First-principles data

crystal & space group & case & method & remark & mean atomic volume [Å^3/atom] \\
\hline
Mg2Cd3S3Se2 & No. 160 & +3% equibiaxial strain in (0001) & BLYP & - & 28 \\
PtNiCuAl3 & No. 156 & +2.4% uniaxial deformation along [1-100] & HSE06 & - & 13 \\
Al4NP2Sb & No. 156 & - & r2SCAN+SOC & - & 20 \\
Sn2PtS3Se3 & No. 8 & -1% equibiaxial strain in (001) & LDA & doubtful: it relaxed to a cell whose proportions differ from the given one's by over 8% & 21 \\